compound; space group; system; method; result; observed
Ce2ZnZrO6; Fm-3m; -; DFT-HSE06; magnetic moment per atom 0.20 μB per atom; -
LaTiAl2O6; No. 121; -; DFT-PBEsol; volume per atom 10.0 Å³ per atom; -
HfTaN2; P-6m2; +1.5% uniaxial strain along [0001]; DFT-PBEsol; lowest ω_opt(Γ) (< 0 if imaginary) 113.4 1/cm; -
Pb2ZrTiO6; P4mm; -3% uniaxial strain along [110]; DFT-PBE; electron effective mass m* 0.93 m_e; -
palladium(II) selenide (PdSe); No. 194; -; DFT-r2SCAN; "unit-cell parameter a 3.833 Å; unit-cell parameter c 5.791 Å; density 8.355 g/cm^3; average nearest-neighbor distance ⟨d_NN⟩ 2.645 Å; shortest bond length from Pd to its first coordination sphere 2.645 Å; first-shell Pd bond distance (max.) 2.895 Å"; PdSe (P42/m): density = 7.8 g/cm³
AgIn; No. 156; +1.6% axial strain in the [0001] direction; DFT-r2SCAN; "unit-cell parameter a 3.194 Å; unit-cell parameter c 9.591 Å; density 8.728 g/cm^3; average nearest-neighbor distance ⟨d_NN⟩ 2.920 Å; shortest bond length from In to its first coordination sphere 2.982 Å; first-shell In bond distance (max.) 3.284 Å"; -
LiAlNb2O6; Pmm2; at 6 GPa; DFT-r2SCAN; near-Fermi-level density of states (DOS, window half-width ≈ 0.2 eV) 0.321 states/eV per atom; -
TiWO5; No. 6; biaxial ε_∥ = +1%, (001) plane; DFT-PBEsol; "directionally averaged hole effective mass (harmonic mean) 1.959 m_e; E_strain 3.113 meV atom⁻¹; average in-plane normal stress (+ tensile, − compressive) 4.489 GPa"; -
AuAgPb2; No. 225; -; MACE-MPA-0 (machine-learned potential); lowest ω_opt(Γ) (< 0 if imaginary) 43.82 1/cm; -
Bi2FeAlO6; No. 123; P = 1.5 GPa; SevenNet-l3i5 (machine-learned potential); volume per atom 11.3 Å³ per atom; -
Li6CoBi2; No. 189; -; DFT-PBEsol; magnetic moment per atom 0.10 μB per atom; -
HgZnS2; No. 156; +0.8% axial strain in the [0001] direction; DFT-PBE; lowest ω_opt(Γ) (< 0 if imaginary) 39.83 1/cm; -
Ti6Co3Al7; No. 25; -; DFT-PBE; "near-Fermi-level density of states (DOS, window half-width ≈ 0.4 eV) 0.915 states/eV per atom; spin polarization around the Fermi energy 1.47 %; largest atomic spin magnetic moment 0.337 μB"; -
InGaBN3; No. 8; -; GW (G0W0 from PBE); calculated minimum direct band gap 2.249 eV; -
GeSi2C2Sn; No. 44; biaxial ε_∥ = +0.75%, (010) plane; PBE+SOC; calculated energy gap 0.00 eV; -
NbWTe4; -; 2D slab, under an in-plane biaxial strain of +3%; PET-OMat-S (machine-learned potential); lowest ω_opt(Γ) (< 0 if imaginary) 64.23 1/cm; -